DFT results

CsKMnH6 in F-43m, no. 216
functional: DFT (PBEsol)
energy of formation: -0.11 eV/atom

MgI2O6 in P3, no. 143, Va_O× center (next to 1 I and 1 Mg), 27 atoms per supercell, pure elements as reference
functional: vdW-DF-cx
remark: doubtful: it includes the strain energy of another functional's geometry
defect formation energy: 1.46 eV